Crystal & Theory & Remark & Result \\
\hline
R-3c FeBO3(0001) on R-3c Al2O3(0001) & r2SCAN+rVV10 & - & work per unit area to separate the interface into two free surfaces 1.43 J/m^2; shortest nearest-neighbor distance across the interface 1.41 angstrom; interface dipole Δ 0.0991 eV \\
CuGaS$_{2}$ (110) (I$\bar{4}$2d) covered by LuNiSb (110) (F$\bar{4}$3m) & r2SCAN+rVV10 & - & work per unit area to separate the interface into two free surfaces 1.44 J/m^2; shortest nearest-neighbor distance across the interface 2.26 angstrom; interface dipole Δ -1.19 eV \\
SrPd$_{5}$ (10$\bar{1}$0) (P6/mmm) covered by Nb$_{3}$B$_{2}$ (111) (P4/mbm) & r2SCAN+rVV10 & - & work per unit area to separate the interface into two free surfaces 4.94 J/m^2; shortest nearest-neighbor distance across the interface 2.08 angstrom; work function difference (Nb$_{3}$B$_{2}$ minus SrPd$_{5}$) -1.14 eV \\
Pm-3m Ti3AlC(100) on Pmn21 WTe2(001), fit 2 & r2SCAN+rVV10 & - & work per unit area to separate the interface into two free surfaces 1.05 J/m^2; shortest nearest-neighbor distance across the interface 2.72 angstrom; work function difference (Ti$_{3}$AlC minus WTe$_{2}$) -0.824 eV \\
Cu$_{3}$AsS$_{4}$ (110) (Pmn2$_{1}$) covered by K$_{2}$PdCl$_{4}$ (111) (P4/mmm) & r2SCAN+rVV10 & - & work per unit area to separate the interface into two free surfaces 0.233 J/m^2; shortest nearest-neighbor distance across the interface 2.39 angstrom; interface dipole Δ -0.212 eV \\
ScAlN$_{2}$ (010) (Pmc2$_{1}$) [wurtzite (10-10)] covered by NbPd$_{3}$ (112) (I4/mmm) & r2SCAN+rVV10 & this method failed a lab check: work of separation & work per unit area to separate the interface into two free surfaces 2.89 J/m^2 \\
VN (100) (Fm$\bar{3}$m) covered by W$_{2}$C (101) (Pbcn) & r2SCAN+rVV10 & - & work per unit area to separate the interface into two free surfaces 3.07 J/m^2; shortest nearest-neighbor distance across the interface 1.98 angstrom; work function difference (W$_{2}$C minus VN) 0.840 eV \\
Na$_{2}$S (111) (Fm$\bar{3}$m) covered by Na$_{2}$Se (111) (Fm$\bar{3}$m) & r2SCAN+rVV10 & - & work per unit area to separate the interface into two free surfaces 0.672 J/m^2; shortest nearest-neighbor distance across the interface 2.79 angstrom; interface dipole Δ 0.00996 eV \\
NbPd$_{3}$ (001) (I4/mmm) covered by Sn (100) (I4$_{1}$/amd) & r2SCAN+rVV10 & - & work per unit area to separate the interface into two free surfaces 3.00 J/m^2; shortest nearest-neighbor distance across the interface 2.67 angstrom; work function difference (Sn minus NbPd$_{3}$) -0.672 eV \\
R-3m BaTiF6(01-12) on Pbcn MgNb2O6(010) & r2SCAN+rVV10 & - & work per unit area to separate the interface into two free surfaces 0.801 J/m^2; shortest nearest-neighbor distance across the interface 2.04 angstrom; interface dipole Δ -0.331 eV \\
AlGaN$_{2}$ (010) (Pmc2$_{1}$) [wurtzite (10-10)] covered by WSi$_{2}$ (001) (I4/mmm) & r2SCAN+rVV10 & this method failed a lab check: work of separation & work per unit area to separate the interface into two free surfaces 3.11 J/m^2 \\
GaAs (111)B (F$\bar{4}$3m) covered by CaAgP (10$\bar{1}$0) (P$\bar{6}$2m) & r2SCAN+rVV10 & - & work per unit area to separate the interface into two free surfaces 1.80 J/m^2; shortest nearest-neighbor distance across the interface 2.35 angstrom \\